First-principles data

Formula, Space group, Case, Method, Remark, Result
luzonite Ga3AlAs4, P-43m, "silver substitutional on aluminum (AgAl), atomically ordered alloy", DD-RSH-CAM, -, "E_ZPL (electron capture, initial charge -1) 1.08 eV"
ZrSiO4, I4_1/amd, bismuth substitutional on silicon (BiSi), HSE06 hybrid DFT, this method missed its lab check on levels, "E_ZPL (electron capture, initial charge 0) 3.58 eV; E_rel (e⁻ capture at q = 0) 1.11 eV; mean energy of the phonons coupled to electron capture by a center of charge 0 78 meV; Huang–Rhys factor (lower bound) for electron capture in the 0 charge state 14.2; classical barrier for nonradiative electron capture in the 0 charge state 1.38 eV; emission peak energy for radiative electron capture in charge state 0 2.47 eV"
Al4Sb3As, P-43m, "palladium substitutional on aluminum (PdAl), atomically ordered alloy", DD-RSH-CAM, -, "E_ZPL (electron capture, initial charge 0) 0.84 eV; E_rel (e⁻ capture at q = 0) 0.18 eV; mean energy of the phonons coupled to electron capture by a center of charge 0 22 meV; Huang–Rhys factor (lower bound) for electron capture in the 0 charge state 8.0; classical barrier for nonradiative electron capture in the 0 charge state 0.62 eV; emission peak energy for radiative electron capture in charge state 0 0.66 eV"
MgZnO2 (magnesium zinc oxide), Pmc2_1, "interstitial palladium atom (Pd_i), atomically ordered alloy", DD-RSH-CAM, a lower state may be missing; this method missed its lab check on levels, "E_ZPL (electron capture, initial charge +2) 3.05 eV; E_rel (e⁻ capture at q = +2) 1.87 eV; emission peak energy for radiative electron capture in charge state +2 1.18 eV; PL FWHM (300 K, electron capture, initial charge +2) 0.84 eV"
B4C, Cm, interstitial silver atom (Ag_i), r²SCAN with HSE06 band edges, a lower state may be missing, "zero-phonon line for hole capture in charge state -1 2.26 eV; d_FC (hole capture, initial charge state -1) 0.60 eV; emission linewidth at 300 K for hole capture by the -1 charge state 0.50 eV"
Si2CN4, Aea2, platinum substitutional on silicon (PtSi), HSE06 hybrid DFT, -, "zero-phonon line for hole capture in charge state -2 3.51 eV; d_FC (hole capture, initial charge state -2) 0.76 eV; ⟨ħω⟩ (h⁺ capture, initial q = -2) 90 meV; classical hole capture barrier (q = -2) 2.50 eV; PL peak position for radiative hole capture by the -2 charge state 2.75 eV; emission linewidth at 300 K for hole capture by the -2 charge state 0.63 eV"
Ga7AlAs8, F-43m, "Re on Ga's site, an ordered alloy, on the 4a site with 4 As neighbours at a mean 2.46 Å", HSE06 hybrid DFT, -, "E_ZPL (electron capture, initial charge +1) 1.17 eV; E_rel (e⁻ capture at q = +1) 0.07 eV; emission peak energy for radiative electron capture in charge state +1 1.10 eV; PL FWHM (300 K, electron capture, initial charge +1) 0.14 eV"
rhombohedral BaTiO3, R3m, rhodium substitutional on titanium (RhTi), r²SCAN with HSE06 band edges, a charge may not be stable, "E_ZPL (electron capture, initial charge 0) 2.38 eV; E_rel (e⁻ capture at q = 0) 0.74 eV; mean energy of the phonons coupled to electron capture by a center of charge 0 71 meV; Huang–Rhys factor (lower bound) for electron capture in the 0 charge state 10.5; classical barrier for nonradiative electron capture in the 0 charge state 0.90 eV; PL FWHM (300 K, electron capture, initial charge 0) 0.58 eV"
MgAl2O4 spinel, Fd-3m, interstitial Ni, DD-RSH-CAM, a lower state may be missing; this method missed its lab check on levels, "zero-phonon line for hole capture in charge state +1 6.45 eV; d_FC (hole capture, initial charge state +1) 1.96 eV; ⟨ħω⟩ (h⁺ capture, initial q = +1) 68 meV; HR factor S, lower limit (h⁺ capture, charge state +1) 29.1; classical hole capture barrier (q = +1) 2.56 eV; PL peak position for radiative hole capture by the +1 charge state 4.48 eV"
InAl3P4 (indium aluminum phosphide), P-43m, "lead substitutional on indium (PbIn), atomically ordered alloy", HSE06 hybrid DFT, a lower state may be missing; this method missed its lab check on levels, "zero-phonon line for hole capture in charge state 0 1.81 eV; d_FC (hole capture, initial charge state 0) 0.22 eV; ⟨ħω⟩ (h⁺ capture, initial q = 0) 41 meV; HR factor S, lower limit (h⁺ capture, charge state 0) 5.4; classical hole capture barrier (q = 0) 2.87 eV; PL peak position for radiative hole capture by the 0 charge state 1.59 eV"
Al8SbAs7, F-43m, "gold substitutional on aluminum (AuAl), site 16e of an ordered alloy, neighbours 3×As and 1×Sb, ⟨d⟩ = 2.49 Å", HSE06 hybrid DFT, -, "E_ZPL (electron capture, initial charge 0) 1.10 eV; E_rel (e⁻ capture at q = 0) 0.13 eV; mean energy of the phonons coupled to electron capture by a center of charge 0 34 meV; Huang–Rhys factor (lower bound) for electron capture in the 0 charge state 3.9; classical barrier for nonradiative electron capture in the 0 charge state 1.79 eV; emission peak energy for radiative electron capture in charge state 0 0.97 eV"
Mg3CdTe4, P-43m, "Zr on Cd's site, an ordered alloy", r²SCAN+rVV10 with HSE06 band edges, -, "E_ZPL (electron capture, initial charge +2) 1.64 eV; E_rel (e⁻ capture at q = +2) 0.26 eV; mean energy of the phonons coupled to electron capture by a center of charge +2 26 meV; Huang–Rhys factor (lower bound) for electron capture in the +2 charge state 10.0; classical barrier for nonradiative electron capture in the +2 charge state 1.86 eV; PL FWHM (300 K, electron capture, initial charge +2) 0.28 eV"